With PBEsol, we obtain for Si: the Si(001) surface with 1 B, 2 Cl and 2 H added, structure 90ea03 a total energy change from the initial state of -0.30 eV.